Heusler MnCo2Si (Fm-3m), Na substituting for Si, 1 in 8 / HSE / ΔE_sub: 6.27 eV
NbCu2 (P63/mmc), neutral Cu vacancy (site 2 of 2), 36-atom cell, Cu-rich / LDA (remark: doubtful: it includes the strain energy of another functional's geometry) / formation energy E_f: 2.22 eV
MgZr₆Al (P4/mmm, tetragonal), gallium substituting for aluminum, site fraction 1/4 / r2SCAN+SOC / ΔE_sub: -0.12 eV
Hf3TaN4 (Pmm2), neutral Ta vacancy, 32-atom cell / MS-B86bl / average DOS within approximately ±0.4 eV of the Fermi level: 0.271 states/eV per atom
MgTaPt₂ (P4/mmm, tetragonal) / LDA / theoretical bandgap energy: 0.00 eV
ordered ZnSiP₀.₅As₁.₅ (C2, monoclinic) / r²SCAN / unit-cell parameter a: 12.10 Å / lattice constant b: 5.561 Å / lattice parameter c: 5.541 Å
LaSe2 (Immm), (100) surface, 4.3 Å film / GGA-PBEsol / EA: 3.47 eV
PbGe₂Br₆ (C2/m, monoclinic) / LDA (remark: doubtful) / hole effective mass m_h* harmonically averaged over directions: 1.052 m_e
Hf₂Au₃Cu, (110)-oriented film, around 7 angstroms thick, outermost gold swapped out for palladium / BEEF-vdW / average DOS within approximately ±0.2 eV of the Fermi level: 0.610 states/eV per atom
Pt₅Ag₆, (100)-oriented film, ~9 Å thick ({211} of the parent cubic lattice) / GGA-PBEsol / work function Φ: 5.36 eV
Fe9Ge (C2/m), (010) surface, 7.9 Å film / GGA-PBEsol / γ_surf: 2.63 J/m²
ordered Hf₂CoNiSi₂.₅Ge₁.₅ (Cm, monoclinic) / r²SCAN / E_f: -0.48 eV atom⁻¹
Al₂B₃P₄As (112̄0) surface (R3m, rhombohedral), film thickness 3.5 Å / LDA / EA: 4.67 eV
La3W2N6 (I4/mmm) / PET-OMAD-S (machine-learned potential) (remark: doubtful: the cell is unstable against strain in DFT) / B_0: 169 GPa
α-Ge₃N₄, niobium substituting for germanium (site 2 of 2), site fraction 1/12 / LDA (remark: doubtful: it includes the strain energy of another functional's geometry) / ΔE_sub: 0.22 eV
AgIn₂Te₃I (P1, triclinic), neutral antisite tellurium on the iodine sublattice, relative to the pure elements, supercell of 28 atoms / BEEF-vdW (remark: doubtful: it includes the strain energy of another functional's geometry) / formation energy E_f: 1.19 eV
Sr₂IrGaO₆ (C2/m, monoclinic), neutral strontium vacancy, 30-atom supercell / r²SCAN (remark: doubtful: two programs disagree under PBEsol) / average DOS within approximately ±0.4 eV of the Fermi level: 0.274 states/eV per atom / total spin moment per cell: 2.405 μB / maximum atom-resolved spin moment: 1.106 μB
NbMo8 (I4/mmm) / r2SCAN+D3(BJ) / average DOS within approximately ±0.4 eV of the Fermi level: 0.535 states/eV per atom
MgNiSi (I4/mmm), Ge substituting for Si, 1 in 10 / r2SCAN+rVV10+SOC / average DOS within approximately ±0.4 eV of the Fermi level: 0.495 states/eV per atom
AgBi₃O₄Br₂ (Amm2, orthorhombic), germanium substituting for bismuth (site 2 of 3), site fraction 1/9 / r²SCAN / theoretical widest gap in the density of states around E_F: 1.200 eV / theoretical energy gap between occupied and unoccupied states: 1.200 eV
PtNiCuRu (Imm2, orthorhombic) / r²SCAN / Voigt–Reuss–Hill shear modulus: 79.40 GPa / VRH-averaged elastic modulus E: 214.7 GPa / highest zone-center phonon frequency of the computed cell: 244.5 cm-1 / ΔH_mix relative to PtNiCu₂ (P4mm) and PtNiRu₂ (P4mm): 133.8 meV atom⁻¹ / Hill-averaged Poisson ratio: 0.352 / polycrystalline longitudinal elastic wave velocity v_l: 5.067 km s⁻¹
Mg₃Ga₂GeO₈ (Cm, monoclinic), neutral oxygen vacancy (site 8 of 8), relative to the pure elements, supercell of 28 atoms / LDA (remark: doubtful: it includes the strain energy of another functional's geometry) / formation energy E_f: 6.00 eV
Pt₈Ga (I4/mmm, tetragonal) / HSE / theoretical bandgap energy: 0.00 eV
Fr₂AgSbCl₆ (Fm3̄m, cubic), neutral oxygen at an interstitial site, 30-atom supercell / GGA-PBEsol / total spin moment per cell: 2 μB / maximum atom-resolved spin moment: 1.508 μB